## amorphous InGaZnO4, Zn atom (bonded to 4 O at 1.90 to 2.05 Å), defect-free, quenched sample 7
r²SCAN results
remark: such values missed their lab check; a learned potential made the glass; the sign means little, as η is near 1
nuclear quadrupole coupling constant C_Q of ⁶⁷Zn: 18.9 MHz
η (EFG): 0.97